Simulation summary

Q: What does r²SCAN+rVV10 give for monoclinic CeAg3Cl7 in Cm, no. 8?
A: The 4d orbital population per Ag atom (occupied states) is 9.9, the centre of gravity of the occupied Ag 4d states with respect to the top of the valence band is -2.09 eV, the 5d orbital population per Ce atom (occupied states) is 1.9, the 4f orbital population per Ce atom (occupied states) is 1.0, the centre of gravity of the occupied Ce 4f states with respect to the top of the valence band is -1.66 eV and the 3p orbital population per Cl atom (occupied states) is 5.4.

Task: estimate the r²SCAN+U result for orthorhombic Ba2La3Cr3Ti2O15 in Cmmm, no. 65.
Answer: 5p orbital population per Ba atom (occupied states) 5.9, centre of gravity of the occupied Ba 5p states with respect to the top of the valence band -11.27 eV, 5d orbital population per La atom (occupied states) 1.1, centre of gravity of the occupied La 5d states with respect to the top of the valence band -3.63 eV, 4f orbital population per La atom (occupied states) 0.2 and centre of gravity of the occupied La 4f states with respect to the top of the valence band -2.56 eV

Task: estimate the r2SCAN meta-GGA result for tetragonal Tl3Zn2F7 in I4/mmm, no. 139.
Answer: 2p orbital population per F atom (occupied states) 5.7 and centre of gravity of the occupied F 2p states with respect to the top of the valence band -2.96 eV

Task: estimate the r2SCAN meta-GGA result for SrMg9Cu3 in C2/m.
Answer: 3d orbital population per Cu atom (occupied states) 9.9 and mean energy of the filled copper 3d states measured from the Fermi level -3.00 eV

Task: estimate the r2SCAN meta-GGA result for orthorhombic NiAu5 in Cmmm, no. 65.
Answer: 3d orbital population per Ni atom (occupied states) 8.9, mean energy of the filled nickel 3d states measured from the Fermi level -1.06 eV, 5d orbital population per Au atom (occupied states) 9.8 and mean energy of the filled gold 5d states measured from the Fermi level -4.42 eV

Q: What does r2SCAN meta-GGA give for alpha-Sr2GeN2?
A: The 4s orbital population per Ge atom (occupied states) is 1.3, the mean energy of the filled germanium 4s states measured from the Fermi level is -8.45 eV, the 4p orbital population per Ge atom (occupied states) is 2.0, the mean energy of the filled germanium 4p states measured from the Fermi level is -3.44 eV, the 2p orbital population per N atom (occupied states) is 4.5 and the mean energy of the filled nitrogen 2p states measured from the Fermi level is -2.58 eV.

Task: estimate the r2SCAN meta-GGA result for triclinic NiInHfS3 in P-1, no. 2.
Answer: 3d orbital population per Ni atom (occupied states) 8.7, mean energy of the filled nickel 3d states measured from the Fermi level -1.98 eV, 5s orbital population per In atom (occupied states) 1.8, mean energy of the filled indium 5s states measured from the Fermi level -3.38 eV, 5p orbital population per In atom (occupied states) 1.0 and 5d orbital population per Hf atom (occupied states) 2.8

Q: What does r²SCAN+rVV10 give for monoclinic C5H8Cl3MnNO in P21/c, no. 14?
A: The 2p orbital population per C atom (occupied states) is 2.6, the centre of gravity of the occupied C 2p states with respect to the top of the valence band is -5.99 eV, the 2p orbital population per O atom (occupied states) is 5.0, the centre of gravity of the occupied O 2p states with respect to the top of the valence band is -5.74 eV, the 3p orbital population per Cl atom (occupied states) is 5.7 and the centre of gravity of the occupied Cl 3p states with respect to the top of the valence band is -2.74 eV.

Q: What does r²SCAN+rVV10 give for Ba8PtO2 in C2/m?
A: The 5p orbital population per Ba atom (occupied states) is 5.9, the mean energy of the filled barium 5p states measured from the Fermi level is -14.31 eV, the 5d orbital population per Pt atom (occupied states) is 9.5, the mean energy of the filled platinum 5d states measured from the Fermi level is -3.05 eV, the 2p orbital population per O atom (occupied states) is 5.3 and the mean energy of the filled oxygen 2p states measured from the Fermi level is -3.91 eV.

Task: estimate the r²SCAN+rVV10 result for orthorhombic K2AgBi in Cmcm, no. 63.
Answer: 6p orbital population per Bi atom (occupied states) 4.5 and centre of gravity of the occupied Bi 6p states with respect to the top of the valence band -0.88 eV

Q: What does r2SCAN meta-GGA give for Mn5Co in P4/mmm?
A: The 3d orbital population per Mn atom (occupied states) is 5.6, the mean energy of the filled manganese 3d states measured from the Fermi level is -3.13 eV, the 3d orbital population per Co atom (occupied states) is 7.9 and the mean energy of the filled cobalt 3d states measured from the Fermi level is -2.04 eV.

Task: estimate the r2SCAN meta-GGA result for orthorhombic CaCo6Ga6 in Immm, no. 71.
Answer: 3d orbital population per Co atom (occupied states) 7.8, mean energy of the filled cobalt 3d states measured from the Fermi level -2.69 eV, 4s orbital population per Ga atom (occupied states) 1.2, mean energy of the filled gallium 4s states measured from the Fermi level -6.70 eV, 4p orbital population per Ga atom (occupied states) 2.4 and mean energy of the filled gallium 4p states measured from the Fermi level -3.75 eV

Q: What does r2SCAN meta-GGA give for monoclinic YCm5N6 in C2/m, no. 12?
A: The 2p orbital population per N atom (occupied states) is 4.0 and the mean energy of the filled nitrogen 2p states measured from the Fermi level is -2.84 eV.

Q: What does r2SCAN meta-GGA give for hexagonal Hf5CuSn3 in P63/mcm, no. 193?
A: The 5d orbital population per Hf atom (occupied states) is 3.2, the mean energy of the filled hafnium 5d states measured from the Fermi level is -1.95 eV, the 3d orbital population per Cu atom (occupied states) is 9.6, the mean energy of the filled copper 3d states measured from the Fermi level is -3.50 eV, the 5s orbital population per Sn atom (occupied states) is 1.3 and the mean energy of the filled tin 5s states measured from the Fermi level is -8.07 eV.

Q: What does r2SCAN meta-GGA give for Nb12AuGa3 in Pmmm?
A: The 4p orbital population per Ga atom (occupied states) is 2.3 and the mean energy of the filled gallium 4p states measured from the Fermi level is -2.74 eV.

Task: estimate the r2SCAN meta-GGA result for MnRhPt14 in Amm2.
Answer: 3d orbital population per Mn atom (occupied states) 5.5, mean energy of the filled manganese 3d states measured from the Fermi level -2.84 eV, 4d orbital population per Rh atom (occupied states) 8.2, mean energy of the filled rhodium 4d states measured from the Fermi level -2.72 eV, 5d orbital population per Pt atom (occupied states) 8.9 and mean energy of the filled platinum 5d states measured from the Fermi level -3.44 eV

Task: estimate the r²SCAN+rVV10 result for Au2GaTa2Se4 in P3m1.
Answer: 5d orbital population per Ta atom (occupied states) 3.9, 4p orbital population per Se atom (occupied states) 4.4 and mean energy of the filled selenium 4p states measured from the Fermi level -3.43 eV

Task: estimate the r2SCAN meta-GGA result for tetragonal Ti5FeSb2 in I4/mcm, no. 140.
Answer: 3d orbital population per Ti atom (occupied states) 3.0, mean energy of the filled titanium 3d states measured from the Fermi level -1.49 eV, 3d orbital population per Fe atom (occupied states) 6.7, mean energy of the filled iron 3d states measured from the Fermi level -2.56 eV, 5s orbital population per Sb atom (occupied states) 1.5 and mean energy of the filled antimony 5s states measured from the Fermi level -10.46 eV

Task: estimate the r2SCAN meta-GGA result for Ag9Au2Sb in P4/mmm.
Answer: 5p orbital population per Sb atom (occupied states) 3.9 and mean energy of the filled antimony 5p states measured from the Fermi level -3.54 eV

Task: estimate the r²SCAN+U result for triclinic SrCo2SbF8 in P-1, no. 2.
Answer: 3d orbital population per Co atom (occupied states) 7.5, mean energy of the filled cobalt 3d states measured from the Fermi level -3.41 eV, 5s orbital population per Sb atom (occupied states) 1.9, mean energy of the filled antimony 5s states measured from the Fermi level -9.39 eV, 5p orbital population per Sb atom (occupied states) 1.0 and mean energy of the filled antimony 5p states measured from the Fermi level -8.78 eV

Task: estimate the r²SCAN+U result for orthorhombic CuNiPtO4 in Imma, no. 74.
Answer: 2p orbital population per O atom (occupied states) 5.0 and centre of gravity of the occupied O 2p states with respect to the top of the valence band -4.42 eV

Task: estimate the r²SCAN+rVV10 result for triclinic C10H11FeN4O3S in P-1, no. 2.
Answer: 2p orbital population per N atom (occupied states) 3.3, centre of gravity of the occupied N 2p states with respect to the top of the valence band -5.95 eV, 1s orbital population per H atom (occupied states) 0.6, centre of gravity of the occupied H 1s states with respect to the top of the valence band -5.70 eV, 3p orbital population per S atom (occupied states) 4.4 and centre of gravity of the occupied S 3p states with respect to the top of the valence band -2.27 eV

Task: estimate the r²SCAN+rVV10 result for Pd2IrTe6 in C2/m.
Answer: 5p orbital population per Te atom (occupied states) 4.1 and mean energy of the filled tellurium 5p states measured from the Fermi level -3.27 eV

Q: What does r2SCAN meta-GGA give for rhombohedral Ta5Nb2Co6 in R-3m, no. 166?
A: The 5d orbital population per Ta atom (occupied states) is 4.1, the mean energy of the filled tantalum 5d states measured from the Fermi level is -2.49 eV, the 4d orbital population per Nb atom (occupied states) is 4.3, the mean energy of the filled niobium 4d states measured from the Fermi level is -2.28 eV, the 3d orbital population per Co atom (occupied states) is 7.8 and the mean energy of the filled cobalt 3d states measured from the Fermi level is -2.29 eV.

Q: What does r2SCAN meta-GGA give for orthorhombic LiEu2Ge3 in Pnnm, no. 58?
A: The 4p orbital population per Ge atom (occupied states) is 2.9 and the mean energy of the filled germanium 4p states measured from the Fermi level is -2.39 eV.

Q: What does r2SCAN meta-GGA give for tetragonal Pd5In2Sn in I4/mmm, no. 139?
A: The 4d orbital population per Pd atom (occupied states) is 9.4, the mean energy of the filled palladium 4d states measured from the Fermi level is -3.03 eV, the 5s orbital population per In atom (occupied states) is 1.0, the mean energy of the filled indium 5s states measured from the Fermi level is -6.75 eV, the 5p orbital population per In atom (occupied states) is 2.1 and the mean energy of the filled indium 5p states measured from the Fermi level is -3.96 eV.

Q: What does r²SCAN+rVV10 give for K3H2Br3 in C2/m?
A: The 3p orbital population per K atom (occupied states) is 6.0, the centre of gravity of the occupied K 3p states with respect to the top of the valence band is -11.57 eV, the 1s orbital population per H atom (occupied states) is 1.0, the centre of gravity of the occupied H 1s states with respect to the top of the valence band is -4.95 eV, the 4p orbital population per Br atom (occupied states) is 5.8 and the centre of gravity of the occupied Br 4p states with respect to the top of the valence band is -0.47 eV.

Q: What does r²SCAN+rVV10 give for tetragonal La4HfAs5 in I4, no. 79?
A: The 5d orbital population per La atom (occupied states) is 2.0, the 4f orbital population per La atom (occupied states) is 0.2, the mean energy of the filled lanthanum 4f states measured from the Fermi level is -1.99 eV, the 5d orbital population per Hf atom (occupied states) is 2.6, the 4s orbital population per As atom (occupied states) is 1.5 and the mean energy of the filled arsenic 4s states measured from the Fermi level is -10.53 eV.

Q: What does r2SCAN meta-GGA give for monoclinic Sr2PdSn3 in Cm, no. 8?
A: The 4d orbital population per Pd atom (occupied states) is 9.5, the mean energy of the filled palladium 4d states measured from the Fermi level is -3.00 eV, the 5s orbital population per Sn atom (occupied states) is 1.6, the mean energy of the filled tin 5s states measured from the Fermi level is -7.48 eV, the 5p orbital population per Sn atom (occupied states) is 3.1 and the mean energy of the filled tin 5p states measured from the Fermi level is -2.63 eV.

Task: estimate the r²SCAN+rVV10 result for monoclinic Ba3AsS in P21/m, no. 11.
Answer: 5p orbital population per Ba atom (occupied states) 6.0, mean energy of the filled barium 5p states measured from the Fermi level -14.25 eV, 4s orbital population per As atom (occupied states) 1.8, mean energy of the filled arsenic 4s states measured from the Fermi level -9.69 eV, 4p orbital population per As atom (occupied states) 5.0 and mean energy of the filled arsenic 4p states measured from the Fermi level -1.75 eV

Task: estimate the r2SCAN meta-GGA result for trigonal PdCrPaO6 in P-31c, no. 163.
Answer: 5f orbital population per Pa atom (occupied states) 1.6, centre of gravity of the occupied Pa 5f states with respect to the top of the valence band -2.57 eV, 2p orbital population per O atom (occupied states) 4.7 and centre of gravity of the occupied O 2p states with respect to the top of the valence band -3.34 eV

Task: estimate the r2SCAN meta-GGA result for rhombohedral ScMgPd4Sn2 in R-3m, no. 166.
Answer: 5p orbital population per Sn atom (occupied states) 3.1 and mean energy of the filled tin 5p states measured from the Fermi level -3.56 eV